Crystal, System, Functional, Remark, "Core-level O 1s binding energy (from the vacuum level of the adsorbate-free surface, calibrated to one measured line) [eV]", Core-level O 1s binding-energy shift (relative to the substrate's own line) [eV]
"hydroxylated α-cristobalite SiO2(101) (single silanols, 4.9 OH/nm²)", "surface O atom (bonded to Si, and to Hf of the adsorbate; 0.3 Å below the adsorbate-free surface's top heavy atom) beside the adsorbed product of the step O-Hf(NEtMe)3* + NH3 → O-Hf(NH2)(NEtMe)2* + HNEtMe (earlier: Hf(NEtMe)4 binds at O-H and loses NEtMe as HNEtMe), adsorbed at an areal density of 0.61/nm²", HSE06 ΔSCF on r²SCAN+rVV10 geometries, "its lab check passed, but had no case like this; the product may have lower forms", 536.35, -1.60
a-HfO2 with OH coverage of 6.7 nm⁻², "surface O atom (bonded to H and 2 Hf, and to Hf of the adsorbate; donating an H bond to O; 2.5 Å below the adsorbate-free surface's top heavy atom) beside intact adsorbed HfF4, adsorbed at an areal density of 0.84/nm²", HSE06 ΔSCF on r²SCAN+rVV10 geometries, "its lab check passed, but had no case like this; one small patch, and a learned potential made the glass", 535.72, 1.37
a-Al2O3 with OH coverage of 7.2 nm⁻², "surface O atom (bonded to 2 Al; accepting an H bond from N; 1.9 Å below the adsorbate-free surface's top heavy atom) beside reacted Ta(NMe2)5 (turned into C10H31N5Ta (with H from the slab, on O)), adsorbed at an areal density of 0.45/nm²", PBEsol ΔSCF on r²SCAN+rVV10 geometries, "its lab check passed, but had no case like this; one small patch, and a learned potential made the glass; the surface is metastable, as it has a lower form; other products may be lower", 534.85, -1.19